r2SCAN+U gives the (10-17) surface of Ni2FeSbO6 (space group R3) (remark: may be polar) an E_surf of 1.50 J/m².
HSE06 hybrid DFT gives Sr2HfO4 (space group Pbam) a calculated band gap Eg of 5.03 eV.
r2SCAN meta-GGA gives Sc4CoRu3 (space group I4/mmm) a shear modulus of 59 GPa and a Young's modulus E of 154 GPa.
r2SCAN meta-GGA predicts that Li3Pd (space group Fm-3m) has a formation energy of -0.26 eV/atom.
vdW-DF-cx predicts that Mg2GaPN4 (space group Pc) has an average volume per atom of 11.1 Å³ per atom.
r2SCAN meta-GGA predicts that the (10-13) surface of ScNbN2 (space group P63/mmc) has an E_surf of 2.61 J/m².
r2SCAN meta-GGA predicts that SrScF5 (space group C2/c) has a bulk modulus B0 of 98 GPa.
r2SCAN meta-GGA gives SnO (space group Cmce) an optical dielectric constant calculated with r2SCAN of 7.26.
DD-r2SCANH with spin-orbit coupling predicts that Na2HgO2 (space group I4/mmm) has an Eg^dir − Eg (DD-r2SCANH) of 0.14 eV.
DFT (PBEsol) gives Cu2ZrTe3 (space group C2/m) a total magnetic moment per atom of 0.00 Bohr magnetons per atom.
HSE06 hybrid DFT gives Ca3(PO4)2 (space group R-3m) a calculated minimum direct band gap of 7.48 eV.
r2SCAN meta-GGA gives Rb3KO2 (space group C2/m) an average volume per atom of 24.7 Å³ per atom.